DFT results

[HSE06 ΔSCF] SiO2 on a 4H-SiC(11-20) substrate, Si atom (bonded to 2 O at 1.64 to 1.69 Å, 1 C at 1.86 Å and 1 Si at 2.48 Å; 1.5 Å from the defect's centre; 0.6 Å into the amorphous SiO2 from the interface) at an O vacancy (charge 0; 1.7 Å into the amorphous SiO2 from the interface) in a stack (remark: atoms' shifts narrowly missed their lab check; one small model of the interface; the frozen core made Si's shifts 12% too large in test molecules): Si 2p CLS vs. the same atom with the defect absent = -0.78 eV
[HSE06 ΔSCF] HfO2/SiO2 on Si0.75Ge0.25(001) strained to Si, Si atom (bonded to 3 Si at 2.36 Å and 1 Ge at 2.44 Å; 3.8 Å from the defect's centre; 7.4 Å into the Si0.75Ge0.25 from the Si0.75Ge0.25/SiO2 interface at the channel's upper face) at a Si vacancy (charge -2; 7.3 Å into the Si0.75Ge0.25 from the Si0.75Ge0.25/SiO2 interface at the channel's upper face) in a stack (remark: atoms' shifts narrowly missed their lab check; one small model of the interface; the alloy is an ordered stand-in; an unsure alignment; the frozen core made Si's shifts 12% too large in test molecules): Si 2p core-level shift relative to the mean binding energy inside defect-free Si0.75Ge0.25 = -0.81 eV
[PBEsol ΔSCF on HSE06 geometries] HfO2/SiO2 bilayer on (001)-oriented Si0.5Ge0.5 epitaxially strained to the Si lattice, Si atom (bonded to 1 O at 1.65 Å, 1 Cl at 2.07 Å, 1 Si at 2.31 Å and 1 Ge at 2.32 Å; bonded to the added Cl; 0.8 Å into the Si0.5Ge0.5 from the Si0.5Ge0.5/SiO2 interface at the channel's upper face) at a Si dangling bond (backed by one Ge, one O and one Si) with added Cl (charge 0; 0.2 Å into the Si0.5Ge0.5 from the Si0.5Ge0.5/SiO2 interface at the channel's upper face) in a stack (remark: atoms' shifts narrowly missed their lab check; one small model of the interface; the alloy is an ordered stand-in; the frozen core made Si's shifts 12% too large in test molecules): Si 2p core-level shift relative to the mean binding energy inside defect-free Si0.5Ge0.5 = 1.48 eV, initial-state contribution to the Si 2p core-level shift relative to the mean line position inside defect-free Si0.5Ge0.5 = 0.89 eV, final-state contribution to the Si 2p binding-energy shift relative to the mean line inside defect-free Si0.5Ge0.5 = 0.59 eV
[r²SCAN ΔSCF on HSE06 geometries] SiO2/Si(001) (biaxial strain: 1.5%, compressive), Si atom (bonded to 3 Si at 2.37 Å; 2.2 Å from the defect's centre; 3.3 Å into the Si from the interface) at a Si vacancy (charge -2; 2.1 Å into the Si from the interface) in a stack (remark: atoms' shifts narrowly missed their lab check; one small model of the interface; the frozen core made Si's shifts 12% too large in test molecules): Si 2p CLS vs. the same atom with the defect absent = -1.52 eV
[HSE06 ΔSCF] layer of (001)-oriented m-HfO2 with an amorphous SiO2 underlayer, Si atom (bonded to 4 O at 1.57 to 1.88 Å; 1.7 Å from the defect's centre; 3.8 Å into the amorphous SiO2 from the interface) at an O vacancy (charge +2; 4.6 Å into the amorphous SiO2 from the interface) in a stack (remark: atoms' shifts narrowly missed their lab check; one small model of the interface; the frozen core made Si's shifts 12% too large in test molecules; not converged with the cell's size): Si 2p XPS peak shift toward higher binding energy from the average position inside the amorphous SiO2 before the defect is introduced = 2.27 eV
[r²SCAN ΔSCF on HSE06 geometries] ZrO2/SiO2 on Si(001), Si atom (bonded to 3 Si at 2.39 to 2.44 Å; 0.0 Å from the defect's centre; 0.2 Å into the Si from the Si/SiO2 interface at the channel's upper face) at a Si dangling bond (backed by three Si) (charge -1; 0.2 Å into the Si from the Si/SiO2 interface at the channel's upper face) in a stack (remark: atoms' shifts narrowly missed their lab check; one small model of the interface; the frozen core made Si's shifts 12% too large in test molecules): ΔBE(Si 2p) vs. the interior mean of defect-free Si = -1.21 eV
[r²SCAN ΔSCF on HSE06 geometries] HfO2 on Si(001), Si atom (bonded to 2 O at 1.63 to 1.64 Å and 2 Si at 2.33 Å; bonded to the added O; 0.6 Å into the Si from the interface) at a Si dangling bond (backed by two Si and one O) with added OH (charge 0; 0.4 Å into the amorphous HfO2 from the interface) in a stack (remark: atoms' shifts narrowly missed their lab check; one small model of the interface; the frozen core made Si's shifts 12% too large in test molecules): ΔBE(Si 2p) vs. the interior mean of defect-free Si = 1.34 eV
[PBEsol ΔSCF on r²SCAN geometries] zinc-blende boron arsenide, complex of silicon substituting for boron and silicon substituting for arsenic (Si_B–Si_As), charge 0, atom: Si with 3 B at 2.01 Å and 1 Si at 2.24 Å, part of the defect (remark: such values missed their lab check; one k-point can split like atoms by about 0.3 eV; the frozen core may make Si's shifts 10 to 20% too large): Si 2p core-level shift with respect to Si_B in the +1 charge state = -1.88 eV
[HSE06 ΔSCF on r²SCAN geometries] aluminum nitride (AlN), complex of silicon substituting for aluminum and germanium substituting for aluminum (Si_Al–Ge_Al), charge -2, atom: Si with 4 N at 1.65 to 1.81 Å, part of the defect (remark: such values missed their lab check; the frozen core may make Si's shifts 10 to 20% too large): Si 2p core-level shift with respect to Si_Al in the +1 charge state = -1.90 eV
[HSE06 ΔSCF] a-Hf0.5Zr0.5O2 on a-SiO2, Si atom (bonded to 3 O at 1.63 to 1.68 Å and 1 Si at 2.58 Å; 1.4 Å from the defect's centre; 2.0 Å into the amorphous SiO2 from the interface) at an O vacancy (charge 0; 3.1 Å into the amorphous SiO2 from the interface) in a stack (remark: atoms' shifts narrowly missed their lab check; one small model of the interface; the frozen core made Si's shifts 12% too large in test molecules): Si 2p XPS peak shift toward higher binding energy from the average position inside the amorphous SiO2 before the defect is introduced = -0.40 eV
[r²SCAN ΔSCF on HSE06 geometries] Si3N4-covered Si(001), Si atom (bonded to 4 Si at 2.35 to 2.38 Å; 3.8 Å from the defect's centre; 9.3 Å into the Si from the interface) at a Si vacancy (charge 0; 9.3 Å into the Si from the interface) in a stack (remark: atoms' shifts narrowly missed their lab check; one small model of the interface; the frozen core made Si's shifts 12% too large in test molecules): Si 2p CLS vs. the same atom with the defect absent = -0.16 eV
[HSE06 ΔSCF] Si3N4 on the polar faces of GaN, Si atom (bonded to 3 N at 1.64 to 1.71 Å; 1.9 Å from the defect's centre; 4.5 Å into the amorphous Si3N4 from the interface at the N face (000-1) of GaN) at an N vacancy (charge +3; 5.3 Å into the amorphous Si3N4 from the interface at the N face (000-1) of GaN) in a stack (remark: atoms' shifts narrowly missed their lab check; one small model of the interface; includes a wider rearrangement of the stack; the frozen core made Si's shifts 12% too large in test molecules): Si 2p XPS peak shift toward higher binding energy from the average position inside the amorphous Si3N4 before the defect is introduced = 1.25 eV
[PBEsol ΔSCF on HSE06 geometries] Si4O5N2 on Si(001), Si atom (bonded to 3 O at 1.59 to 1.78 Å and 1 Si at 2.32 Å; 1.7 Å from the defect's centre; 0.9 Å into the amorphous Si4O5N2 from the interface) at an N vacancy (charge +1; 1.9 Å into the amorphous Si4O5N2 from the interface) in a stack (remark: atoms' shifts narrowly missed their lab check; one small model of the interface; atoms move off their sites; the frozen core made Si's shifts 12% too large in test molecules): Si 2p CLS vs. the same atom with the defect absent = 1.29 eV, Si 2p ΔBE, initial-state part (with defect minus without, same atom) = 1.26 eV, core-hole screening contribution to the Si 2p shift with respect to the same atom in the absence of the defect = 0.03 eV
[PBEsol ΔSCF on r²SCAN geometries] 4H-silicon carbide (P6_3mc, hexagonal), complex of a carbon-on-silicon antisite and boron substituting for silicon (C_Si–B_Si), 4H polytype, charge +1, on the Si site with 4 C at 1.88 to 1.89 Å, atom: Si with 4 C at 1.86 to 1.95 Å, 3.1 Å from the defect (remark: such values missed their lab check; the frozen core may make Si's shifts 10 to 20% too large): ΔE_B(Si 2p) relative to the same site in the perfect lattice = 0.48 eV, Si 2p core-level shift with respect to the site-averaged pristine bulk value = 0.46 eV